Computed values

compound	space group	system	functional	result
PtAg7	#225	-	r2SCAN	magnetization M 0.0 μB per atom
W3TeSe5	#8	-	r2SCAN+rVV10	rigidity modulus 33 GPa; modulus of elasticity 81 GPa
Bi3InO6	#148	-	r2SCAN+rVV10	calculated density 8.57 g/cm³; energy relative to competing phases 67 meV per atom; energy of cohesion 4.16 eV/atom
Li2ZrN2	P-3m1	-	r2SCAN, with the LDA for the positron	positron lifetime in the defect-free lattice 158 ps
CdHfO3	R-3	-	HSE06	calculated lowest direct bandgap 4.72 eV; calculated E_gap with SO coupling 4.54 eV; calculated density 8.54 g/cm³; energy relative to competing phases 9 meV per atom
CoSiTe	#14	-	r2SCAN+rVV10	incompressibility 124 GPa
(10-13) Hf2Hg surface	#194	-	r2SCAN	specific surface energy 1.5 J m-2
Ga3O4F	#58	-	r2SCAN	E_f -2.1 eV/atom
TiTaW2	#225	-	r2SCAN	volume per atom 16 Å³ per atom
Cu2Ga2W3MoO16	#1	-	HSE06	calculated lowest direct bandgap 1.82 eV; calculated E_gap with SO coupling 1.74 eV; calculated density 7.37 g/cm³; energy relative to competing phases 56 meV per atom
Ta3Ir4Ga	#12	-	LDA	incompressibility 298 GPa
hafnium germanate	#5	-	HSE06	calculated lowest direct bandgap 4.88 eV; calculated E_gap with SO coupling 4.87 eV
Be9C3N2	#10	V_{N}[0] center, N-rich growth conditions	r2SCAN	defect formation enthalpy ΔH_f 5.2 eV
BaY2Te4	#62	-	r2SCAN+rVV10	calculated density 5.54 g/cm³; energy relative to competing phases -42 meV per atom; energy of cohesion 4.84 eV/atom
TiCoSi	Pnma	-	r2SCAN	magnetization M 0.3 μB per atom
RaAgAuGeS4	#5	-	a search for surface states (r2SCAN)	calculated part of the energy gap E_g taken up by surface states 0.00 eV; calculated extent of occupied surface states into the band gap 0.00 eV; calculated in-gap extent of unoccupied surface states below the bulk CBM 0.00 eV